Computed values

According to r2SCAN+rVV10, a surface N atom (bonded to 2 H and Si, and to B of the adsorbate; 0.9 Å below the adsorbate-free surface's top heavy atom) beside intact adsorbed BF3 on non-crystalline Si₃N₄ functionalized with NH₂ at 4.3 groups/nm² and NH at 4.3 groups/nm² (surface coverage 0.86 nm⁻²) (remark: one small patch, and a learned potential made the glass; the surface is metastable, as it has a lower form) has a r(N-H) of 1.02 Å, a r(N-Si) of 1.84 Å and a length of the N-B bond to the adsorbed species of 1.63 Å. According to r2SCAN+rVV10, an N atom (in C12H33HfN4; bonded to H, 2 C and Hf; donating an H bond to O) of reacted Hf(NEtMe)4 (turned into C12H33HfN4 (with H from the slab, on O)) on hydroxylated α-quartz SiO₂(0001) (9.7 geminal OH/nm²) (surface coverage 0.70 nm⁻²) (remark: other products may be lower) has a r(N-H) of 1.02 Å, a r(N-C) of 1.48 Å, a r(N-Hf) of 2.37 Å, a H···acceptor distance of the hydrogen bond donated to O of 2.05 Å and a vertical position with respect to the top non-H surface atom prior to adsorption of 2.3 Å. At the r2SCAN+rVV10 level, an N atom (in C8H27MoN4; bonded to H, 2 C and Mo; donating 2 H bonds to O; one of 3 alike) of reacted Mo(NMe2)4 (turned into C8H27MoN4 (with H3 from the slab, on O)) on O-terminated TiN(111) (1 ML of O on the sites of the next N layer, with H on one third of the O atoms) (surface coverage 1.08 nm⁻²) (remark: an idealized termination; other products may be lower) shows a r(N-H) of 1.02 Å, a min. N-C bond distance of 1.47 Å, a longest N-C bond distance of 1.48 Å, a r(N-Mo) of 2.28 Å, a d_min(H···O) as H-bond donor of 2.00 Å and a vertical position with respect to the top non-H surface atom prior to adsorption of 2.3 Å. At the r2SCAN+rVV10 level, an N atom (bonded to 2 H and N) of intact adsorbed N2H4 on bare NiAl (110) substrate (surface coverage 1.08 nm⁻²) shows a r(N-H) of 1.02 Å, a bond distance R(N–N) of 1.47 Å and a vertical position with respect to the top non-H surface atom prior to adsorption of 3.0 Å. At the r2SCAN+rVV10 level, an N atom (bonded to H, C and N, and to Ru of the surface) of intact adsorbed benzotriazole on bare Ru(0001) (coverage 0.99 per nm²) shows a r(N-H) of 1.02 Å, a r(N-C) of 1.42 Å, a bond distance R(N–N) of 1.50 Å, an adsorbate–substrate bond distance d(N–Ru) of 2.26 Å and a vertical position with respect to the top non-H surface atom prior to adsorption of 2.1 Å. At the r2SCAN+rVV10 level, an N atom (bonded to 3 H, and to Ir of the surface) of intact adsorbed NH3 on Ir(111)-(2×2) with 0.25 ML of O in fcc sites (surface coverage 0.98 nm⁻²) shows a r(N-H) of 1.02 Å, an adsorbate–substrate bond distance d(N–Ir) of 2.13 Å and a vertical position with respect to the top non-H surface atom prior to adsorption of 0.9 Å. At the r2SCAN+rVV10 level, an N atom (bonded to 2 H and N, and to Mo of the surface; one of 2 alike) of intact adsorbed N2H4 on clean Mo(110) surface (surface coverage 0.89 nm⁻²) shows a r(N-H) of 1.02 Å, a bond distance R(N–N) of 1.46 Å, an adsorbate–substrate bond distance d(N–Mo) of 2.29 Å and a vertical position with respect to the top non-H surface atom prior to adsorption of 2.3 Å. According to r2SCAN+rVV10, a surface N atom (bonded to H, N and Al; accepting 2 H bonds from N, donating an H bond to N; level with the adsorbate-free surface's top heavy atom) beside reacted XeF2 (split into Xe (with no bond to the surface), F (with no bond to the surface) and F (on Al)) on AlN(0001) with its top Al layer fully capped by NH₂ and NH₃ in a 3:1 ratio (surface coverage 1.00 nm⁻²) (remark: the slab has an unscreened polarization field; other products may be lower) has a r(N-H) of 1.01 Å, a bond distance R(N–N) of 1.44 Å, a r(N-Al) of 1.85 Å, a shortest H-bond length H···A (accepted from N) of 1.79 Å and a H···acceptor distance of the hydrogen bond donated to N of 2.13 Å. At the r2SCAN+rVV10 level, an N atom (bonded to 2 H and C, and to Ge of the surface) of intact adsorbed aniline on bare Ge(100), with buckled dimers (p(2×2)) (coverage 0.78 per nm²) shows a r(N-H) of 1.02 Å, a r(N-C) of 1.44 Å, an adsorbate–substrate bond distance d(N–Ge) of 2.16 Å and a vertical position with respect to the top non-H surface atom prior to adsorption of 1.4 Å. At the r2SCAN+rVV10 level, an N atom (bonded to 2 H, and to Si and Ti of the surface) of intact adsorbed NH2 on bare C54-TiSi2(001) (coverage 0.64 per nm²) (remark: the thin slab distorts; the surface is metastable, as it has a lower form) shows a r(N-H) of 1.02 Å, an adsorbate–substrate bond distance d(N–Si) of 1.86 Å, an adsorbate–substrate bond distance d(N–Ti) of 2.25 Å and a vertical position with respect to the top non-H surface atom prior to adsorption of 1.6 Å. At the r2SCAN+rVV10 level, a surface N atom (bonded to 2 H and 2 Hf; level with the surface's top heavy atom; one of 4 alike) of aminated monoclinic HfO2(001), with 3.8 bridging NH2 and 3.8 bridging OH per nm² (remark: the surface is metastable, as it has a lower form) shows a r(N-H) of 1.01 Å, a min. N-Hf bond distance of 2.20 Å and a longest N-Hf bond distance of 2.30 Å. At the r2SCAN+rVV10 level, an N atom (bonded to H and 2 C, and to Al of the surface) of intact adsorbed pyrrole on bare RuAl (110) substrate (surface coverage 1.00 nm⁻²) shows a r(N-H) of 1.02 Å, a r(N-C) of 1.48 Å, an adsorbate–substrate bond distance d(N–Al) of 2.03 Å and a vertical position with respect to the top non-H surface atom prior to adsorption of 2.0 Å. According to r2SCAN+rVV10, an N atom (bonded to H and 2 C) of gaseous dimethylamine (HNMe2) (isolated molecule) has a r(N-H) of 1.01 Å and a r(N-C) of 1.45 Å. At the r2SCAN+rVV10 level, an N atom (bonded to 2 H and C) of gaseous tert-butylamine (tBuNH2) (molecule in isolation) shows a r(N-H) of 1.02 Å and a r(N-C) of 1.47 Å. At the r2SCAN+rVV10 level, an N atom (in a molecule with no bond to the surface; bonded to H and 2 C; donating an H bond to O) of intact adsorbed pyrrole on a-Al₂O₃ with OH coverage of 7.2 nm⁻² (surface coverage 0.90 nm⁻²) (remark: one small patch, and a learned potential made the glass; the surface is metastable, as it has a lower form; a bond of the surface opens) shows a r(N-H) of 1.03 Å, a min. N-C bond distance of 1.36 Å, a longest N-C bond distance of 1.37 Å, a H···acceptor distance of the hydrogen bond donated to O of 1.88 Å and a vertical position with respect to the top non-H surface atom prior to adsorption of 0.2 Å. According to r2SCAN+rVV10, a surface N atom (bonded to H and Si, and to Hf of the adsorbate; level with the adsorbate-free surface's top heavy atom) beside the adsorbed product of the step N-H* + Hf(NEtMe)4 → N-Hf(NEtMe)3* + HNEtMe on (NH₂ + H)/Si(100)-(2×1) (one pair per dimer, all NH₂ on one side of the row) (surface coverage 0.85 nm⁻²) (remark: the product may have lower forms) has a r(N-H) of 1.02 Å, a r(N-Si) of 1.72 Å and a length of the N-Hf bond to the adsorbed species of 2.12 Å. According to r2SCAN+rVV10, a surface N atom (bonded to H and 2 Si; 1.5 Å below the surface's top heavy atom) of amorphous Si2N2O with 1.7 NH2, 3.4 OH and 3.4 NH per nm² (remark: one small patch, and a learned potential made the glass; the surface is metastable, as it has a lower form) has a r(N-H) of 1.01 Å, a min. N-Si bond distance of 1.71 Å and a longest N-Si bond distance of 1.72 Å.